According to DD-RSH-CAM, In_Zr in HfZrO4 (P-1) (chemically ordered alloy) has a closest indium–oxygen distance, charge state -1 of 2.10 Å and an indium displacement from the lattice site in the -1 charge state of 0.04 Å. At the DD-RSH-CAM level, In_Zn in Zn2SnO4 (P4122) (substitutional site 4a, coordination number 6 with O ligands, mean bond length at the site 2.13 Å) shows a closest indium–oxygen distance, charge state +1 of 2.10 Å and an indium displacement from the lattice site in the +1 charge state of 0.02 Å. At the DD-RSH-CAM level, In_Ti in tetragonal BaTiO3 (remark: the perfect host is probably unstable at 0 K; this charge state isn't settled) shows a closest indium–oxygen distance, charge state 0 of 2.12 Å, an indium displacement from the lattice site in the 0 charge state of 0.09 Å, a closest indium–oxygen distance, charge state -1 of 2.12 Å and an indium displacement from the lattice site in the -1 charge state of 0.10 Å. According to r²SCAN, In on Zr's site in monoclinic ZrO2 (P21/c) has a closest indium–oxygen distance, charge state -1 of 2.10 Å and an indium displacement from the lattice site in the -1 charge state of 0.05 Å.